{"compound": "HoPdSb", "space_group": "F-43m", "method": "DFT (r2SCAN)", "density [g/cm³]": 9.35, "energy above competing phases [meV/atom]": -160}
{"compound": "Ca4N2Se", "space_group": "Fd-3m", "method": "r2SCAN+rVV10", "energy of formation [eV/atom]": -1.3}